Computed values

crystal, space group, system, functional, remark, DOS within ~0.2 eV of E_F [states/eV per atom]
indium bismuthide, P4/nmm, "(0 0 1) surface plane, 19.6 Å thick film", revPBE, doubtful, 0.309